First-principles data

GGA-PBEsol gives K3NiO2 [P4_2/mnm, no. 136] (-3% biaxial strain in the (110) plane, other dimensions held) a ⟨dNN⟩ of 2.172 angstrom, a shortest O–X distance (X in the first shell) of 1.725 angstrom and a distance from oxygen to the furthest atom in its first coordination sphere of 1.744 angstrom.
As measured, Pd2CuSn (cabriite, Pmmm) has a density of 11.1 g/cm³ (directly measured, natural mineral). r²SCAN predicts that Pd2CuSn [Pmmn] has a lattice parameter along the a axis of 4.577 angstrom, a b of 5.749 angstrom, a c of 4.681 angstrom, a volumetric mass density of 10.65 g/cm3 and a ⟨dNN⟩ of 2.731 angstrom.
HSE predicts that LuMn6Se8 [Fm-3m, no. 225] (-1% uniaxial strain along [111]) (remark: not the ground state) has a calculated bandgap energy of 0.00 eV.
GGA-PBEsol gives Ge5MoRh4 [P4/mmm] a density of electronic states g(E) within roughly 0.2 eV on either side of the Fermi level of 0.661 states/eV per atom, a VRH shear modulus G of 30.15 GPa, a Young's modulus (Voigt–Reuss–Hill average) of 86.16 GPa, an elastic constant C11 of 235.9 GPa, an elastic constant C12 of 222.0 GPa and an elastic constant C13 of 142.8 GPa.